Simulation summary

With r2SCAN+rVV10, we obtain for La2YBi3 (Immm, #71) an ε_2^inter(3 eV) of 13 and an ε_2^inter(5 eV) of 10.
Calculations on Pa7Te (Fm-3m, #225) with r²SCAN yield an ε_2^inter(0.5 eV) of 186, an ε_2^inter(0.75 eV) of 73, an ε_2^inter(1 eV) of 54, an ε_2^inter(1.25 eV) of 48, an ε_2^inter(1.5 eV) of 40 and an ε_2^inter(2 eV) of 36.
With r2SCAN+rVV10, we obtain for EuMnBi2 (I4/mmm, #139) an ε_2^inter(3 eV) of 13 and an ε_2^inter(5 eV) of 8.9.
With r²SCAN, we obtain for La2MgAu4Ge3 (P-4m2, #115) an ε_2^inter(0.5 eV) of 57, an ε_2^inter(0.75 eV) of 39, an ε_2^inter(1 eV) of 27, an ε_2^inter(1.25 eV) of 19, an ε_2^inter(1.5 eV) of 17 and an ε_2^inter(2 eV) of 18.